Computed values

compound; system; method; remark; electron affinity [eV]
ordered W₀.₅Mo₀.₅S₂; 2D sheet, biaxial in-plane strain ε = +0.75%; TPSS; -; 4.3
W2Mo2Se3STe4; sheet; HSE06@PBE; doubtful; 3.9
ordered Hf₀.₇₅Ti₀.₂₅S₂; 2D sheet, biaxial in-plane strain ε = +2%; DFT (r2SCAN); -; 5.7
SnSSe; sheet; DFT-PBE; -; 5.2
TiZrPtS₆; 2D sheet; DFT-PBE; -; 5.2
Cr₂I₂ClBr₃; 2D sheet, biaxial in-plane strain ε = +0.5%; SCAN; doubtful; 4.8
InSe; 2D sheet; DFT-PBEsol; -; 4.6
Al₂BeS₄; 2D sheet; SCAN; -; 3.2
AlBAs₂; 2D sheet; hybrid DFT (HSE06); -; 3.3
Sb₂SeTe₂; 2D sheet; DFT-PBE; -; 4.4
ordered Hf₀.₅Zr₀.₅Se₂; 2D sheet, uniaxial ε = -1.5% along the shortest lattice translation; DFT (LDA); -; 5.4
Al4Te2SeS; sheet; DFT-PBEsol; -; 4.0
MoSe₂; 2D sheet, uniaxial ΔL/L_0 = -1.2% along the in-plane direction orthogonal to a shortest lattice vector; DFT-PBEsol; -; 3.8
ScGeBiSe₄; 2D sheet; DFT (r2SCAN); doubtful; 5.3
Sn₃PbO₄; 2D sheet; hybrid DFT (HSE06); doubtful; 2.6
MoWSe₃Te; 2D sheet, uniaxial ΔL/L_0 = -0.75% along the in-plane direction orthogonal to a shortest lattice vector; DFT (r2SCAN); doubtful; 4.1